Computed values

Formula  Case  Method  Remark  Result
EtSH/Ru(0001) (clean surface)  molecular adsorption, coverage 0.99 nm⁻²  vdW-DF2  at best metastable, as a reacted form is lower in r2SCAN+rVV10  shortest S-Ru bond length between adsorbate and surface 2.44 Å
BuSH adsorbed on bare RuO2(110)  molecular adsorption, coverage 0.85 nm⁻²  r²SCAN+rVV10  the slab's magnetism is unchecked; the slab's magnetism is probably much exaggerated; at best metastable, as a reacted form is lower in r2SCAN+rVV10  shortest S-Ru bond length between adsorbate and surface 2.44 Å; shortest H-Ru bond length between adsorbate and surface 2.00 Å; d_min(H···O) for S-H···O hydrogen bonds donated by the adsorbate 2.12 Å; largest change in d(C–H) from the free to the adsorbed molecule 0.019 Å; largest change in d(S–H) from the free to the adsorbed molecule 0.015 Å; largest change in d(S–C) from the free to the adsorbed molecule 0.012 Å
MeSH adsorbed on bare RuAl(110)  molecular adsorption, coverage 1.00 nm⁻²  RPBE  at best metastable, as a reacted form is lower in r2SCAN+rVV10  shortest S-Ru bond length between adsorbate and surface 2.35 Å